Calculated properties

formation of IrH(CH2CHCH2)(NH2)(CO)2 from Ir(CH2CHCH2)(CO)2 and NH3 by gas-phase oxidative addition by PW6B95-D3(BJ)//ωB97X-D3(BJ) (remark: the same calculation in ωB97M-V missed its lab check on activation energies) -> singlet TS enthalpy relative to isolated reactants (T = 298 K) 145.8 kJ mol⁻¹
reaction of Pt(CH2CHCH2)2 with HCl to form Pt(CH2CHCH2)Cl and CH3CHCH2 in the gas phase by PBE0-D3(BJ)//ωB97X-D3(BJ) (remark: the same calculation in ωB97M-V missed its lab check on activation energies; a lower saddle may exist) -> singlet TS enthalpy relative to isolated reactants (T = 298 K) 64.2 kJ mol⁻¹
the gas-phase reaction SnH3(tBu) → SnH4 + Me2C=CH2 by r2SCAN-D4//PBE0-D3(BJ) (remark: not checked against measurements) -> Δ‡H at 298 K (one step) 319.1 kJ mol⁻¹
the gas-phase reaction TiCp2Me2 + H2O → TiCpMe2(OH) + CpH by ωB97M(2)//PBE0-D3(BJ) (remark: not checked against measurements; the barrier from the reactants' complex may be much higher) -> one-step activation enthalpy at 298 K relative to the separated reactants 115.9 kJ mol⁻¹